Simulation summary

Formula; Space group; Case; Functional; Remark; Result; experiment
Mg3AgCu2; P-3m1; -; AM05; -; formation energy -0.09 eV per atom; -
HfTi2Ag3; P4/mmm; -; r²SCAN; -; volume 17.6 Å³ per atom; -
KMg2Cd2P3; R-3m; -; GGA-PBEsol; -; volume 23.2 Å³ per atom; -
LaGa2Al2; I4/mmm; -; HSE06; -; density of states within about 0.2 eV of the Fermi level 0.375 states/eV per atom; -
BaCu2Si2N; I4/mmm; -; r²SCAN; -; lowest optical phonon at the zone centre (negative if imaginary) 100.6 cm⁻¹; -
NaLiPbGeS4; I-4; -; PET-OMat-S (machine-learned potential); -; formation energy -0.78 eV per atom; -
ordered Mg0.75Zn0.25O; C2/m; under 1.5 GPa; GGA-PBEsol; -; theoretical band gap 3.25 eV; -
Ba2MgS3; Immm; -; GGA-PBEsol; doubtful; hole mass (harmonic mean over directions) 0.728 m_e; -
BeSe; P42/mnm; uniaxial strain ε = -2% along [001]; TASK; -; theoretical band gap 4.21 eV; unstrained BeSe (F-43m): band gap = 4.0 eV
hexagonal Gd2O3; P-3m1; -; PBEsol+SOC; -; theoretical band gap 2.91 eV; Gd2O3 (cubic, Ia-3): band gap = 5.4 eV
ordered Hg0.375Zn0.625S; P3m1; -; GGA-PBEsol; -; theoretical band gap 0.34 eV; -
Y5InN6; P2/m; +0.8% equibiaxial strain in (010); evGW0@r2SCAN; -; theoretical smallest direct gap 1.257 eV; -
NiCrF6; R-3; -; MACE-MPA-0 (machine-learned potential); -; volume 13.4 Å³ per atom; -
AlB2P2As; Imm2; -; PBEsol+D3; -; theoretical band gap 0.20 eV; -
Fr2LuAgI2Br4; I4/mmm; -; r²SCAN; -; formation energy -1.77 eV per atom; -
SrMn2Sb2; I4/mmm; under 0.5 GPa; LDA; -; largest spin moment on one atom 3.475 μB; -
SrRu2Si2; I4/mmm; -; LDA; -; formation energy -0.70 eV per atom; -
CaZn3SeTe3; R3m; under 2 GPa; LDA; -; theoretical band gap 1.50 eV; -
Nb5Mo3; P4/mmm; at 3 GPa; GGA-PBEsol; -; volume 16.4 Å³ per atom; -
MgGa2SnN4; I-42m; -; PET-OMAD-S+D3(BJ) (machine-learned potential); -; "elastic constant C44 107.8 GPa; Poisson's ratio (Hill average) 0.293; longitudinal speed of sound in a polycrystal 6.767 km/s; transverse speed of sound in a polycrystal 3.661 km/s; elastic Debye temperature 526.2 K"; -
Ta2WVC2; Pm; -; r²SCAN; -; formation energy -0.53 eV per atom; -
WMoC; P-3m1; -; PET-MAD-S 1.6 (machine-learned potential); -; "shear modulus (Hill average) 120.0 GPa; Young's modulus (Hill average) 315.6 GPa; elastic constant C11 452.7 GPa; elastic constant C12 188.7 GPa; elastic constant C13 205.4 GPa; elastic constant C33 457.7 GPa"; -
TiTaSi; I4/mmm; -; optB86b-vdW; -; density of states within about 0.4 eV of the Fermi level 0.619 states/eV per atom; -
ordered Mg0.2Cd0.6Hg0.2Te; R3m; -; PET-OMat-S+D3(BJ) (machine-learned potential); -; "lowest optical phonon at the zone centre (negative if imaginary) 14.56 cm⁻¹; mean lattice thermal conductivity at 300 K 1.323 W/(m K); lattice thermal conductivity across the c axis at 300 K 1.533 W/(m K); mean lattice thermal conductivity at 300 K with a single isotope of each element 1.335 W/(m K)"; -